Pb₃Bi (space group Pm3̄m, #221) was studied in LDA, where its Coulomb parameter μ equals 0.22, its effective Coulomb repulsion μ* at a phonon energy scale of 25 meV equals 0.09 and its spin-fluctuation repulsion μs equals 0.05.